DFT results

Compound; System; Method; Remark; ¹⁷O quadrupole coupling constant (C_Q) [MHz]
In-Ga-O in the amorphous phase (In:Ga at. ratio 1:1); "O atom (bonded to 1 In and 2 Ga; 3.28 Å from the defect) at an O vacancy with one H 3.3 Å away (charge -1; as H on metal; the missing O was bonded to 1 In and 2 Ga; the metals nearest to the vacant site are In at 1.5 Å, Ga at 1.7 Å, Ga at 2.7 Å, Ga at 3.5 Å and In at 3.7 Å)"; LAK on r2SCAN geometries; "such values missed their lab check; a learned potential made the glass; metals trap two of the electrons, and in HSE06 such forms are almost never as stable as charge +1"; 4.82
In-Zn-O in the amorphous phase (In:Zn at. ratio 2:1); "O atom (bonded to 1 In and 3 Zn; 3.51 Å from the defect) at an O vacancy (charge +2; the missing O was bonded to 2 In and 2 Zn; nearest metals Zn at 2.1 Å, In at 2.4 Å, Zn at 2.5 Å, In at 2.7 Å and In at 3.2 Å)"; LAK on r2SCAN geometries; "such values missed their lab check; a learned potential made the glass; the sign means little, as η is near 1"; -2.14
amorphous Ga-Zn oxide (Ga:Zn = 2:1); "O atom (bonded to 2 Ga and 2 Zn; 2.98 Å from the defect) at an O vacancy (charge +2; the missing O was bonded to 3 Ga; nearest metals Ga at 2.1 Å, Ga at 2.1 Å, Ga at 2.6 Å, Ga at 2.8 Å and Zn at 2.9 Å)"; HSE06 on r2SCAN geometries; "such values missed their lab check; a learned potential made the glass"; 2.47
amorphous In-Ga-Zn-O (In:Ga:Zn = 1:3:6); "O atom (bonded to 1 Ga and 3 Zn; 3.66 Å from the defect) at interstitial H (charge -1; as H on metal; nearest metals In at 1.8 Å, Zn at 1.9 Å, Zn at 2.5 Å, Zn at 3.0 Å and Zn at 3.0 Å)"; HSE06 on r2SCAN geometries; "such values missed their lab check; a learned potential made the glass; usually not the lowest form at this charge; the sign means little, as η is near 1"; -2.95